Within harmonic transition-state theory on optB88-vdW//rev-vdW-DF2, the reaction Cu(cyclo[CCHCHCHCH])* → Cu* + cyclo[CCHCHCHCH]* on Al-terminated θ-CuAl2(001) (remark: the same calculation in rev-vdW-DF2 missed its lab check on barriers; the surface itself rearranges; the saddle has no imaginary mode on a rigid slab) is found to have a log10 k$_{b}$ (s⁻¹ per site, unit coverages) at 300 °C of 10.6.

the elementary step SiH$_{2}$I$_{2}$* → SiHI$_{2}$* + H* on Si-terminated MoSi$_{2}$(10-11) (hexagonal phase) was studied in harmonic transition-state theory on r2SCAN+rVV10//rev-vdW-DF2 (remark: the same calculation in rev-vdW-DF2 missed its lab check on barriers; the surface itself rearranges; an adsorbate has partly split; the saddle is mainly another motion than the bond's breaking; further bonds break past the saddle), where its log10 k$_{b}$ (s⁻¹ per site, unit coverages) at 300 °C equals -1.4.

Within harmonic transition-state theory on optB88-vdW//rev-vdW-DF2, the decomposition of the BI adsorbate to B and I adatoms on molybdenum (110) (remark: the same calculation in rev-vdW-DF2 missed its lab check on barriers; no saddle was found on the path) is found to have a log10 k$_{b}$ (s⁻¹ per site, unit coverages) at 300 °C of 5.0.

Within harmonic transition-state theory on rev-vdW-DF2, the surface reaction CCHCHCCHC_ads → CCHCHC_ads + CHC_ads on Rh(111) with a N precoverage of 4.0 × 10¹⁴ atoms/cm² (1.01 nm² cell) (remark: this method missed its lab check on clean surfaces' barriers) is found to have a log10 k$_{b}$ (s⁻¹ per site, unit coverages) at 300 °C of 3.1.

*SiH$_{3}$N(C(CH$_{3}$)(NCH$_{3}$))(CH$_{3}$) → *Me-amd + *SiH$_{3}$ over Ru(0001) (Me-amd: N,N'-dimethylacetamidinate) was studied in harmonic transition-state theory on rev-vdW-DF2 (remark: this method missed its lab check on barriers; it probably has a faster way to split; only an estimate, as no saddle converged; a reactant or product has no intact minimum), where its log10 k$_{b}$ (s⁻¹ per site, unit coverages) at 300 °C equals 0.6.

Within harmonic transition-state theory on RPBE//rev-vdW-DF2, the H-elimination step cyclo[C(CH$_{2}$CH$_{3}$)(SiH)CHCHCHCH]* → cyclo[C(CH$_{2}$CH$_{3}$)(Si)CHCHCHCH]* + H* on a NiSi(111) slab with Ni/Si termination is found to have a log10 k$_{b}$ (s⁻¹ per site, unit coverages) at 300 °C of 5.0.

the reaction MoI2* → MoI* + I* on Mo/N-terminated β-Mo2N(001) was studied in harmonic transition-state theory on optB88-vdW//rev-vdW-DF2 (remark: the same calculation in rev-vdW-DF2 missed its lab check on barriers), where its log10 k$_{b}$ (s⁻¹ per site, unit coverages) at 300 °C equals 10.5.

the reaction SiBr2I* → SiBr2* + I* on Si-terminated TaSi2(10-12) was studied in harmonic transition-state theory on r2SCAN+rVV10//rev-vdW-DF2 (remark: the same calculation in rev-vdW-DF2 missed its lab check on barriers; the surface itself rearranges), where its log10 k$_{b}$ (s⁻¹ per site, unit coverages) at 300 °C equals 8.5.